bare W(110) versus amorphous Si₃N₄ with 4.3 NH₂ and 4.3 NH per nm², initial uptake of MoCl5 after the inhibitor trimethoxy(phenyl)silane (100 Pa; a layer with a one-molecule gap in each cell wherever it stays), precursor at 10 Pa
functional: transition-state theory on optB88-vdW//r²SCAN+rVV10 (no better than guessing on published processes)
remark: r2SCAN+rVV10 missed its lab check on sticking probabilities; first steps on ideal surfaces, not a film's selectivity; one patch of a glass that a learned potential made; the slab has a lower form; this approach missed its lab check on selectivity; uptake on Si3N4 may be too high; uptake on W(110) may be too high
log10 of the uptake rate on W(110) over that on Si3N4 (250 °C): 0.0
log10 of the uptake rate on W(110) over that on Si3N4 (400 °C): 0.0
log10 of the uptake rate on W(110) over that on Si3N4 (550 °C): 0.4